Within rev-vdW-DF2//r2SCAN+rVV10, (ethylcyclopentadienyl)(pyrrolyl)ruthenium adsorbed on a full inhibitor layer of aniline (bound by aniline → C6H6N* + ½ H2; 1.9 per nm²), less one molecule per cell, on bare Ru(0001) (1.57 nm² cell) (remark: not checked against measurements) is found to have a molecular adsorption energy (negative if bound) of -3.29 eV.

Within r2SCAN+rVV10, (cyclopentadienyl)tris(dimethylamido)hafnium adsorbed on methylated a-SiO2 slab modeling SiOCH, bearing 2.8 Si-CH3 groups and 1.4 OH groups per nm² (1.45 nm² cell) (remark: not checked against measurements; one patch of a glass that a learned potential made; the slab may have a lower form) is found to have a molecular adsorption energy (negative if bound) of -1.01 eV.